disordered RuO2 layer on Ru(0001), with 3.8 OH per nm² (a model of ruthenium's native oxide), reaction Ru(chd)(CO)3 → RuC9H8O3* (in which its C bonds to the surface's O; Ru(chd)(CO)3 = tricarbonyl(1,3-cyclohexadiene)ruthenium), supercell area of 1.57 nm² / r2SCAN+rVV10 (remark: one patch of a glass that a learned potential made) / final-state (FS) bond length of the new C–O bond: 1.41 Å